Q: What does DFT (LDA) give for ordered Na<sub>0.5</sub>Li<sub>0.5</sub>AuBr<sub>2</sub> (space group P2/m, #10)?
A: The electron effective mass is 0.40 m_e.

Task: estimate the DFT (r2SCAN) result for palladium on the gold site (next to 3 Au) in Ba<sub>2</sub>Au<sub>3</sub>Ge (space group Pmm2, #25) (doped with 16.7% palladium).
Answer: lattice parameter a 4.469 Å, unit cell dimension b 4.666 Å, lattice constant c 8.014 Å, mean distance between the dopant and its 3 nearest neighbours 2.761 Å and ΔV<sub>atom</sub>/V<sub>atom</sub> -1.055 %

Q: What does PET-OMat-S (machine-learned potential) give for Sr3CaAu6Ag2 (space group F222)?
A: The mean atomic volume is 25.5 Å³/atom.

Q: What does DFT (PBEsol) give for a neutral aluminum vacancy (next to 2 As and 2 Sb) in ordered In<sub>0.5</sub>Al<sub>0.5</sub>As<sub>0.25</sub>Sb<sub>0.75</sub> (space group P1, #1) (32-atom host supercell, chemical potentials taken from the elemental phases)?
A: The ΔE<sub>f</sub> is 2.57 eV.